Simulation summary

A vacancy–vacancy defect pair (V<sub>Ga</sub>–V<sub>As</sub>) in GaAs (charge +1, spin 1/2, about Cs symmetry, nucleus: As with 4 Ga at 2.45 to 2.47 Å, 4.08 Å from the atom with the most spin, mean of 2 alike) was studied in r2SCAN on HSE06 geometries (remark: sensitive to the k-mesh), where its ⁷⁵As NQCC equals 15.4 MHz and its Voronoi spin population of the atom equals 0.045 electrons.